At the transition-state theory on rev-vdW-DF2//r²SCAN+rVV10 level, the reaction O-H* + Ru(EtCp)(dmpd) → O-Ru(EtCp)* + Hdmpd (Ru(EtCp)(dmpd) = (2,4-dimethylpentadienyl)(ethylcyclopentadienyl)ruthenium) on β-Si3N4(0001) with 6.0 OH/nm² and 6.0 NH/nm² (at a gas pressure of 10 Pa, in a 1.50 nm² simulation cell) (remark: not checked against measurements; the slab has a lower form) shows a Arrhenius activation energy of desorption of the gaseous product (250 °C) of 1.35 eV and a log10 of the rate constant of desorption of the gaseous product in s⁻¹ (250 °C) of 7.9.